According to PBEsol, GeBiSbTe4 (space group C2/m) (+0.5% biaxial strain in the (010) plane) (remark: doubtful: the average over energy may be far from the value at the Fermi level itself, and can even change the other way) has a density of states within about 0.4 eV of the Fermi level of 0.442 states/eV per atom.
At the PBE level, trigonal niobium tungsten zirconium selenide NbWZr<sub>2</sub>Se<sub>8</sub> (space group P3m1) (under 6 GPa) shows a density of states within about 0.4 eV of the Fermi level of 0.402 states/eV per atom.
According to PBE, thiospinel Co<sub>3</sub>S<sub>4</sub> ((001) plane strained biaxially by +1%) has a density of states within about 0.4 eV of the Fermi level of 0.675 states/eV per atom, an energy relative to the unstrained cell of 1.573 meV/atom and a mean in-plane stress, positive in tension of 1.880 GPa.
At the PBE level, tetragonal chromium vanadium oxide CrVO<sub>4</sub> (space group P-42<sub>1</sub>m) ((100) plane strained biaxially by +2.4%) shows a density of states within about 0.4 eV of the Fermi level of 0.382 states/eV per atom, a spin polarisation near the Fermi level of 88.41 %, a largest spin moment on one atom of 2.352 μB, an energy relative to the unstrained cell of 9.739 meV/atom and a mean in-plane stress, positive in tension of 6.729 GPa. In experiments on unstrained CrVO4 (Cmcm), the ordered moment is 2.1 μB (for Cr, 4.2 K).
At the r2SCAN level, orthorhombic niobium vanadium oxide Nb<sub>3</sub>VO<sub>8</sub> (space group Cmmm) (uniaxially strained by +2.4% along [001], zero transverse strain) shows a density of states within about 0.4 eV of the Fermi level of 0.302 states/eV per atom, a spin polarisation near the Fermi level of 74.77 %, a largest spin moment on one atom of 2.261 μB, an energy relative to the unstrained cell of 7.052 meV/atom and a uniaxial stress, positive in tension of 8.474 GPa.
At the PBE level, CsCl-type AuZn shows a density of states within about 0.4 eV of the Fermi level of 0.238 states/eV per atom.
According to PBEsol, monoclinic Pt<sub>7</sub>PdGeSi<sub>7</sub> (space group Pm) (-0.75% uniaxial strain parallel to [001]) has a density of states within about 0.4 eV of the Fermi level of 0.262 states/eV per atom, an energy relative to the unstrained cell of 0.459 meV/atom and a uniaxial stress, positive in tension of -1.318 GPa.
At the PBE level, orthorhombic Mn-Pt-Cu compound Mn<sub>6</sub>Pt<sub>5</sub>Cu (space group Pmmm) shows a density of states within about 0.4 eV of the Fermi level of 0.558 states/eV per atom, a spin polarisation near the Fermi level of -22.07 % and a largest spin moment on one atom of 3.824 μB.
At the r2SCAN level, Ta<sub>3</sub>AlC<sub>2</sub> MAX phase ((0001) plane strained biaxially by +2%) shows a density of states within about 0.4 eV of the Fermi level of 0.242 states/eV per atom.
According to r2SCAN, tetragonal lead zirconium niobium oxide Pb<sub>3</sub>ZrNb<sub>2</sub>O<sub>9</sub> (space group P4/mmm) has a density of states within about 0.4 eV of the Fermi level of 0.292 states/eV per atom.
According to PBE, tetragonal Pt-In-Bi compound Pt<sub>8</sub>In<sub>2</sub>Bi (space group P4/mmm) has a density of states within about 0.4 eV of the Fermi level of 0.498 states/eV per atom.
According to PBEsol, monoclinic hafnium vanadium carbide Hf<sub>2</sub>VC<sub>3</sub> (space group P2/m) has a density of states within about 0.4 eV of the Fermi level of 0.341 states/eV per atom.
At the PBE level, cubic Mn-Cu-Zn compound Mn<sub>3</sub>CuZn<sub>4</sub> (space group Im-3m) ((111) plane strained biaxially by -2%) shows a density of states within about 0.4 eV of the Fermi level of 0.519 states/eV per atom, a largest spin moment on one atom of 3.152 μB and an energy relative to the unstrained cell of 10.96 meV/atom.
According to PBE+D3, SiAs2 (space group Pa-3) (on the lattice of SiP2) has a density of states within about 0.4 eV of the Fermi level of 0.144 states/eV per atom, a shear modulus (Hill average) of 83.71 GPa, a Young's modulus (Hill average) of 217.0 GPa, an elastic constant C11 of 277.3 GPa, an elastic constant C12 of 127.7 GPa and an elastic constant C44 of 90.23 GPa.
At the r2SCAN level, trigonal Al<sub>3</sub>B<sub>5</sub>N<sub>8</sub> (space group P3m1) shows a density of states within about 0.4 eV of the Fermi level of 0.163 states/eV per atom.
At the PBE level, orthorhombic MoReS<sub>2</sub>Te<sub>2</sub> (space group Imm2) ((001) in-plane biaxial strain of +3%, no out-of-plane cell relaxation) (remark: doubtful) shows a density of states within about 0.4 eV of the Fermi level of 0.435 states/eV per atom.
According to revTPSS, ZrMoIr2Si2 (space group Pmc21) (at 8 GPa) has a density of states within about 0.4 eV of the Fermi level of 0.467 states/eV per atom.
At the PBEsol level, monoclinic ruthenium manganese oxide RuMn<sub>3</sub>O<sub>8</sub> (space group Pm) (-0.8% uniaxial strain parallel to [100]) (remark: not the ground state; doubtful) shows a density of states within about 0.4 eV of the Fermi level of 0.263 states/eV per atom, a spin polarisation near the Fermi level of 35.25 % and a largest spin moment on one atom of 2.455 μB.
At the MS2 level, monoclinic zirconium cobalt nickel silicide Zr<sub>4</sub>CoNi<sub>3</sub>Si<sub>4</sub> (space group Pm) shows a density of states within about 0.4 eV of the Fermi level of 0.495 states/eV per atom.
According to WC, orthorhombic Hg<sub>2</sub>SeTe (space group Pmmm) has a density of states within about 0.4 eV of the Fermi level of 0.480 states/eV per atom.
At the revTPSS level, tetragonal Ti-Nb-Al compound Ti<sub>4</sub>Nb<sub>3</sub>Al<sub>9</sub> (space group P4/mmm) shows a density of states within about 0.4 eV of the Fermi level of 0.620 states/eV per atom.
At the PBE level, cubic GeOSe (space group P2<sub>1</sub>3) (constrained to the ZrOSe lattice) (remark: doubtful) shows a density of states within about 0.4 eV of the Fermi level of 0.224 states/eV per atom.
At the PBE level, trigonal Sn<sub>2</sub>Si<sub>6</sub>C<sub>7</sub>Ge (space group P3m1) ((0001) in-plane biaxial strain of +2.4%, no out-of-plane cell relaxation) shows a density of states within about 0.4 eV of the Fermi level of 0.091 states/eV per atom and a mean in-plane stress, positive in tension of 7.529 GPa.
At the r2SCAN level, trigonal titanium vanadium aluminum carbide Ti<sub>3</sub>V<sub>3</sub>Al<sub>2</sub>C<sub>4</sub> (space group P3m1) (constrained to the Ti<sub>3</sub>Nb<sub>3</sub>Al<sub>2</sub>C<sub>4</sub> lattice) shows a density of states within about 0.4 eV of the Fermi level of 0.431 states/eV per atom.
According to PBEsol, tetragonal Mn-Fe-Co compound MnFeCo (space group I4mm) has a density of states within about 0.4 eV of the Fermi level of 1.462 states/eV per atom and a largest spin moment on one atom of 1.779 μB.
According to PBE+SOC, trigonal TaV<sub>5</sub>C<sub>4</sub>Si<sub>2</sub> (space group P-3m1) has a density of states within about 0.4 eV of the Fermi level of 0.647 states/eV per atom.
According to r2SCAN+D3(BJ), TaMo3S6Se2 (space group Imm2) (+2% uniaxial strain along [100]) (remark: doubtful) has a density of states within about 0.4 eV of the Fermi level of 0.222 states/eV per atom.
At the r2SCAN level, rhombohedral Lu-Au-Al compound LuAu<sub>3</sub>Al<sub>7</sub> (space group R-3c) (-0.5% uniaxial strain parallel to [11-20]) shows a density of states within about 0.4 eV of the Fermi level of 0.177 states/eV per atom, an energy relative to the unstrained cell of 0.183 meV/atom and a uniaxial stress, positive in tension of -0.712 GPa.
According to LDA, orthorhombic titanium vanadium silicide Ti<sub>3</sub>VSi<sub>8</sub> (space group C222) ((001) plane strained biaxially by +2%) has a density of states within about 0.4 eV of the Fermi level of 0.360 states/eV per atom.
According to PBEsol, Sn7Si5 (space group P3m1) (-2% biaxial strain in the (0001) plane) has a density of states within about 0.4 eV of the Fermi level of 0.160 states/eV per atom and a mean in-plane stress, positive in tension of -2.220 GPa.
According to PBE, tetragonal gold gallium telluride AuGaTe<sub>2</sub> (space group I4/mcm) has a density of states within about 0.4 eV of the Fermi level of 0.527 states/eV per atom.
At the TPSS level, trigonal Zr-Al-Pb-Sn compound Zr<sub>10</sub>AlPb<sub>6</sub>Sn (space group P-31m) shows a density of states within about 0.4 eV of the Fermi level of 0.616 states/eV per atom.